Calculated properties

crystal  theory  remark  result
CaCd2P2(10-11) covered by tungsten carbide (11-20), fit 4  r²SCAN+rVV10  this method failed a lab check: work of separation  interfacial work of separation 1.79 J/m2
BaNbO3(100) covered by magnesium(0001)  r²SCAN+rVV10  -  interfacial work of separation 0.982 J/m2; shortest interatomic distance across the interface 2.17 Å; Φ(Mg) − Φ(BaNbO3) 1.50 eV
tantalum(110) on an indium nitride (0001)A substrate, fit 2  r²SCAN+rVV10 with HSE06 band edges  this method failed a lab check: a barrier's change between two metals on one substrate  Schottky barrier Φ_n -0.363 eV; Schottky barrier Φ_p 1.05 eV
P4/mmm K2PdCl4(100) on Pnma YF3(101)  r²SCAN+rVV10  -  interfacial work of separation 0.297 J/m2; shortest interatomic distance across the interface 2.59 Å; interfacial dipole -1.09 eV
BiOI on In2Se3-tet  r²SCAN+rVV10  -  interlayer adhesion energy 11.2 meV Å⁻²; interlayer distance d 3.68 Å; interfacial dipole -0.0323 eV
P63/mmc NiAs(10-10) on Fm-3m YN(100)  r²SCAN+rVV10  -  shortest interatomic distance across the interface 1.92 Å; interfacial dipole 2.12 eV
titanium digermanide (001) covered by silver(111), fit 2  r²SCAN+rVV10  -  interfacial work of separation 2.09 J/m2; shortest interatomic distance across the interface 2.75 Å; Φ(Ag) − Φ(TiGe2) 0.623 eV
I41/a CaMoO4(001) on P21/c Bi2O3(010)  r²SCAN+rVV10 with HSE06 band edges  -  valence band offset (CaMoO4 relative to Bi2O3) -2.43 eV; conduction band offset (CaMoO4 relative to Bi2O3) -0.672 eV